Formula  Symmetry  System  Theory  Theoretical bandgap [eV]  measured
HfTi$_{2}$Nb$_{3}$N$_{6}$  C2/m, no. 12  uniaxial strain ∥ [001]: +1%  DFT (PBEsol)  0.00  -
TaNb$_{6}$N$_{7}$  P-6m2, no. 187  under biaxial strain of +2.4% in the (0001) plane  DFT (PBE)  0.00  -
Ta$_{3}$VS$_{10}$  Pm, no. 6  -  HSEsol  1.34  -
Si$_{2}$GeO$_{6}$  C222, no. 21  +1.6% biaxial strain in (001), no Poisson relaxation  HSE06@PBE  6.36  -
TaNbO$_{5}$  Pmm2, no. 25  +3.6% shear, axes [100] and [010]  HSE06@PBE  3.88  -
ordered Ga$_{0.5}$Al$_{0.5}$Sb  R3m, no. 160  -  DFT (PBEsol)  0.28  -
Ca2AlNbO6  P4/mmm  -  DFT (PBE)  1.10  -
tetragonal WO3  P4/ncc  -3% biaxial strain in the (100) plane  vdW-DF  0.96  unstrained WO3 (P21/c): band gap = 2.75 eV
Hf$_{3}$Nb$_{2}$N$_{5}$  R-3m, no. 166  uniaxial strain ∥ [1-100]: -0.5%  DFT (PBEsol)  0.00  -
AlN  -  uniaxial strain ∥ [0001]: +2.4%  HSE06@PBE  5.52  unstrained AlN (2H, P63mc): band gap = 6.2 eV (direct)
BaSnHf$_{2}$O$_{6}$  P4/mmm, no. 123  pressure: 5 GPa  PBE0  4.97  -
TiTaO$_{4}$  Cmmm, no. 65  pressure: 2.5 GPa  DFT (PBEsol)  0.00  -
WMo₂ReS₈  P3m1  +4.5% shear deformation between [1-100] and [11-20]  PBE+D3(BJ)  0.00  -
ordered MnS$_{0.5}$Te$_{0.5}$  P3m1, no. 156  pressure: 1.5 GPa  DFT (PBE)  0.00  -
kieserite-type H₂CoSeO₅  -  biaxial ε_∥ = -1%, (001) plane  DFT (PBE)  0.49  -
GeSiO4  Cmmm  -  GW (G₀W₀@PBE)  5.05  -